First-principles data

Q: What does r2SCAN give for a Vac_Zn^{0} center in Zn4Pt2Ca (I4/mmm, no. 139) (Zn-rich growth conditions)?
A: The E_f is 0.37 eV.

Task: estimate the r2SCAN result for V7In8FeO32 (Fmm2, no. 42) (remark: the magnetic order is undecided).
Answer: magnetic moment per atom 0.06 μB/atom

Task: estimate the DD-RSH-CAM with spin-orbit coupling result for InNaTe2 (I4/mcm, no. 140).
Answer: calculated energy gap 1.49 eV

Q: What does r2SCAN+rVV10 give for AuAgTeSe3 (P21/m, no. 11)?
A: The E_form is -0.10 eV per atom.

Q: What does r2SCAN+rVV10 give for AlMn2 (I4/mmm, no. 139)?
A: The density is 5.68 g/cm^3, the energy above the lowest-energy combination of other phases is 38 meV atom⁻¹, the cohesive energy (E_coh) is 3.76 eV per atom and the electronic density of states at the Fermi level N(E_F) is 0.75 per eV per atom.

Q: What does r2SCAN+rVV10 give for the (0 0 1) face of Sc2BaO2 (I4/mmm, no. 139)?
A: The E_vac − E_F is 2.23 eV.

Task: estimate the G₀W₀@r2SCAN, with the vacuum from r2SCAN result for the (0 0 1) face of Al3GaO6 (P-1, no. 2).
Answer: electron affinity χ of the lowest-energy surface from G_0W_0 1.75 eV and IP (G0W0, most stable surface) 8.80 eV

Task: estimate the G₀W₀@r2SCAN (with r2SCAN's spin-orbit coupling added) result for InRbO (C2/m, no. 12).
Answer: calculated G0W0+SOC direct band gap 2.45 eV and calculated E_g,dir − E_g (G0W0+SOC) 0.64 eV

Q: What does r2SCAN, for its lowest face give for NbRuO4 (I41md, no. 109)?
A: The surface formation energy per unit area is 1.08 J/m2 and the Φ is 5.87 eV.

Q: What does the study of doping limits (r2SCAN+rVV10, against HSE06's band edges) give for CdAg2SiTe4 (I-42m, no. 121)?
A: The n-type pinning energy below the CBM is 0.66 eV, the p-type doping limit relative to the valence band maximum is 0.08 eV and the lower of the n-type and p-type doping limits is 0.08 eV.

Q: What does G0W0 with the Bethe-Salpeter equation (from r2SCAN) give for ZnLa2O4 (Cmce, no. 64)?
A: The calculated optical band gap (G0W0-BSE) is 3.76 eV, the lowest direct excitonic transition energy from G₀W₀ and the Bethe–Salpeter equation is 3.76 eV and the calculated exciton binding energy included in the optical gap is 0.31 eV.

Q: What does the study of a defect in HSE06 (with r2SCAN's lattice and size correction) give for a Sb_Si center in zinc silicate phase III?
A: The acceptor transition level of the defect above the valence band maximum (HSE06) is 3.59 eV, the deepest defect transition level measured from the nearer of the VBM and CBM (HSE06) is 1.32 eV and the HSE06 depth of the Sb donor level below the CBM is 1.32 eV.

Task: estimate the r2SCAN+rVV10 result for ScSe2S (Cmcm, no. 63).
Answer: volume per atom 20.1 Å3/atom

Task: estimate the r2SCAN result for AgHf2 (I4/mmm, no. 139).
Answer: density 12.58 g/cm^3, energy above the lowest-energy combination of other phases -32 meV atom⁻¹, cohesive energy (E_coh) 5.30 eV per atom and electronic density of states at the Fermi level N(E_F) 0.37 per eV per atom

Q: What does r2SCAN give for Sn2PtHf6 (P-62m, no. 189)?
A: The E_form is -0.56 eV per atom.

Q: What does r2SCAN give for AlIn2As3 (I-4m2, no. 119)?
A: The magnetic moment per atom is 0.00 μB/atom.